Computed values

Formula & Space group & Theory & Magnetic moment [μB per atom] \\
\hline
cubic perovskite F3KV & - & PBE0 & 0.0 \\
YTiGe & P4/nmm & r²SCAN+rVV10 & 0.2 \\
NiTa3S6 & P6322 & r²SCAN+rVV10 & 0.0 \\
C3FLa2NaO9 & No. 187 & r2SCAN & 0.0 \\